CdSn2Te3 (P-3m1), (10-10) surface, 3.9 Å film
functional: PBE
electron affinity (EA): 4.19 eV

In4Te2SeS (Cm, #8), 2D sheet, 2 layers thick
functional: PBEsol+D3
remark: doubtful
electron affinity (EA): 4.16 eV

MgCdTe2 (R3m), (11-20) surface, 9.3 Å film
functional: HSE06@PBE
electron affinity (EA): 3.51 eV

GaAlPSb (R3m, #160), (11-20)-oriented surface, film 4.2 angstroms in thickness
functional: r2SCAN
electron affinity (EA): 3.66 eV

CdZn2Te3 (I-4m2), (100) surface, 11.0 Å film
functional: HSE06@PBE
electron affinity (EA): 3.28 eV

HfO2 (P42/nmc), (100) surface, 3.6 Å film
functional: PBEsol
electron affinity (EA): 2.26 eV
experimental value: HfO2 (phase not stated): electron affinity 2.5 eV

PbBr2, sheet
functional: PBEsol
electron affinity (EA): 4.41 eV

ordered Mg0.5Zn0.5O (P4/mmm, #123), (110)-oriented surface, film 4.2 angstroms in thickness
functional: PBE+D3
electron affinity (EA): 3.36 eV

SnGeS2, sheet
functional: rSCAN
remark: doubtful: it relaxed to a cell whose proportions differ from the given one's by over 8%
electron affinity (EA): 3.23 eV

CaZnBiF (P4/nmm, #129), (100)-oriented surface, film 4.2 angstroms in thickness
functional: LDA
electron affinity (EA): 3.14 eV

NaBaP (P-62m), (10-10) surface, 20.4 Å film
functional: HSE06@PBE
electron affinity (EA): 1.59 eV

In2GaAl2P5 (Cm, #8), (010)-oriented surface, film 6.0 angstroms in thickness
functional: r2SCAN
electron affinity (EA): 4.86 eV

Zn3SSeTe (Cm, #8), (010)-oriented surface, film 8.2 angstroms in thickness
functional: HSE06@PBE
electron affinity (EA): 3.40 eV

InSbTe3 (R3m, #160), 2D sheet, 2 layers thick
functional: LDA
remark: doubtful
electron affinity (EA): 5.12 eV

rutile GeO2 (P42/mnm), (101) surface, 4.8 Å film
functional: PBE
electron affinity (EA): 5.45 eV

InGa4As4Sb (R3m, #160), (11-20)-oriented surface, film 6.2 angstroms in thickness
functional: PBEsol
electron affinity (EA): 4.75 eV

Ge5STe4 (Cm), (010) surface, 4.1 Å film
functional: r2SCAN
electron affinity (EA): 3.96 eV

Ga3Al2P2As3 (R3m, #160), (11-20)-oriented surface, film 4.0 angstroms in thickness
functional: PBE+D3
electron affinity (EA): 3.75 eV

r-boron nitride, 2D sheet, 2 layers thick
functional: r²SCAN+rVV10
remark: doubtful
electron affinity (EA): 0.90 eV
experimental value: BN (cubic, F-43m): electron affinity -0.3 eV

InGa2Al2P5 (R3m), (11-20) surface, 5.9 Å film
functional: PBEsol
electron affinity (EA): 5.06 eV

ordered In0.5Ga0.5P (P3m1, #156), (11-20)-oriented surface, film 8.0 angstroms in thickness
functional: HSE06@PBE
electron affinity (EA): 3.48 eV

wolframite-type scandium niobate (P2/c, #13), (001)-oriented surface, film 7.6 angstroms in thickness
functional: PBEsol
electron affinity (EA): 3.76 eV

ordered MgS0.5Se0.5 (R-3m, #166), (11-20)-oriented surface, film 7.5 angstroms in thickness
functional: RPBE
electron affinity (EA): 3.46 eV

ZrTiN2Cl2 (P2/m, #10), 2D sheet, 2 layers thick
functional: HSEsol
electron affinity (EA): 5.29 eV

Sc5AlN6 (C2/m, #12), (100)-oriented surface, film 6.6 angstroms in thickness
functional: PBE
electron affinity (EA): 2.84 eV

Si5C (I-4m2, #119), (100)-oriented surface, 3.6 Å thick hydrogen-passivated film
functional: r2SCAN
electron affinity (EA): 3.32 eV

Mg2H2O3 (P-3m1), sheet, 1 layer
functional: r²SCAN+D3(BJ)
electron affinity (EA): 0.60 eV

ordered Na0.5Li0.5S (C2/m, #12), (010)-oriented surface, film 11.4 angstroms in thickness
functional: PBEsol
electron affinity (EA): 3.69 eV

NaCaLaI6 (P312), (11-20) surface, 4.0 Å film
functional: PBE
electron affinity (EA): 3.74 eV

SnPbO2 (P4/nmm, #129), 2D sheet, 4 layers thick
functional: r2SCAN
electron affinity (EA): 3.88 eV

CsRbI2 (R-3m), (11-20) surface, 8.1 Å film
functional: HSE06@PBE
electron affinity (EA): 1.62 eV

SrCd2Sb2, slab cut parallel to the (11-20) plane, ca. 9 Å thick, outermost antimony exchanged for arsenic
functional: WC
electron affinity (EA): 3.31 eV